First-principles data

r²SCAN run on cubic InAl3As4 in P-43m, tungsten in an interstitial position (W_{i}), an ordered alloy (remark: the spin is unsure; a lower state may be missing) finished: μ_W in the PAW sphere at defect charge state q = +1 = 0.70 μB